Computed values

* In3As2Sb (space group Immm, no. 71), +2% biaxial strain in the (001) plane: DFT-LDA volume 24 Å³ per atom
* Fe3Pt5CoNi (space group Pm, no. 6): DFT (PBEsol) net magnetic moment 1.3 μB per atom
* Mg3Pd4Hg2 (space group P-3m1, no. 164): r²SCAN-L density of states within about 0.2 eV of the Fermi level 0.359 states/eV per atom
* Hf3FeCo2 (space group P4/mmm, no. 123): r2SCAN meta-GGA (remark: doubtful) net magnetic moment 0.4 μB per atom
* PN2Cl5 (space group P1): rev-vdW-DF2 volume 26 Å³ per atom
* In2AlGa2P4As (space group Cm, no. 8), -1.2% uniaxial strain along [100]: HSE06 hybrid DFT longest distance from In to its first shell of neighbours 2.605 Å, mean transverse strain 0.280 %
* ZnSiCl6 (space group R-3, no. 148): HSE06 hybrid DFT theoretical smallest direct gap 3.718 eV
* FeCo2PtN (space group P4/mmm, no. 123), at 3 GPa: MACE-MPA-0 (machine-learned potential) volume 11 Å³ per atom